First-principles data

DFT-PBE gives In2GeSiO7 (space group Cm) (-1.5% biaxial strain in the (100) plane) (remark: without LO-TO splitting) a highest-frequency Γ mode without LO–TO splitting of 1041 cm⁻¹.